Simulation summary

compound & space group & measured & functional & result \\
\hline
SrCaPt2P2 & P-3m1 & - & r2SCAN+rVV10 & mass density 7.75 g/cm³; decomposition energy (negative if stable) 26 meV/atom; cohesive energy of the solid 5.15 eV atom⁻¹; Fermi-level density of states 0.48 per eV per atom \\
LiSc$_2$Al & No. 225 & - & r2SCAN & mass density 2.57 g/cm³; decomposition energy (negative if stable) 44 meV/atom; cohesive energy of the solid 3.54 eV atom⁻¹; Fermi-level density of states 0.80 per eV per atom \\
HfTiCl$_4$ & No. 59 & - & r2SCAN+rVV10 & mass density 5.10 g/cm³; decomposition energy (negative if stable) 14 meV/atom; cohesive energy of the solid 4.68 eV atom⁻¹ \\
SmBN$_2$ & No. 166 & SmBN2 (monoclinic): density = 6.7 g/cm³ (X-ray density) & r2SCAN & mass density 5.16 g/cm³; decomposition energy (negative if stable) 84 meV/atom \\
BaZrTeS$_2$ & No. 129 & - & r2SCAN+rVV10 & mass density 4.75 g/cm³; cohesive energy of the solid 5.22 eV atom⁻¹ \\
Rb$_3$KPd$_2$O$_4$ & No. 5 & - & r2SCAN & mass density 5.44 g/cm³; decomposition energy (negative if stable) 4 meV/atom; cohesive energy of the solid 3.40 eV atom⁻¹ \\
β-Ge$_3$N$_4$ & - & Ge3N4 (rhombohedral, R-3): density = 5.25 g/cm³ (pycnometry) & r2SCAN & mass density 5.27 g/cm³; decomposition energy (negative if stable) -155 meV/atom; cohesive energy of the solid 4.56 eV atom⁻¹ \\
RbNaPb$_2$O$_3$ & No. 155 & - & r2SCAN & mass density 6.27 g/cm³; decomposition energy (negative if stable) 12 meV/atom; cohesive energy of the solid 3.66 eV atom⁻¹ \\
CaLuNiH$_5$ & No. 107 & - & r2SCAN & mass density 6.11 g/cm³; decomposition energy (negative if stable) 39 meV/atom; cohesive energy of the solid 3.41 eV atom⁻¹; Fermi-level density of states 0.10 per eV per atom \\
Li$_3$Lu(BO$_3$)$_2$ & No. 147 & - & r2SCAN & mass density 4.34 g/cm³; decomposition energy (negative if stable) 29 meV/atom; cohesive energy of the solid 5.98 eV atom⁻¹ \\
BaPt2Ge2 & P4/nmm & - & r2SCAN+rVV10 & mass density 10.84 g/cm³; decomposition energy (negative if stable) 24 meV/atom; cohesive energy of the solid 5.33 eV atom⁻¹; Fermi-level density of states 0.46 per eV per atom \\
BaInPbH & No. 160 & - & r2SCAN+rVV10 & mass density 6.83 g/cm³; decomposition energy (negative if stable) 62 meV/atom; cohesive energy of the solid 3.07 eV atom⁻¹; Fermi-level density of states 0.09 per eV per atom \\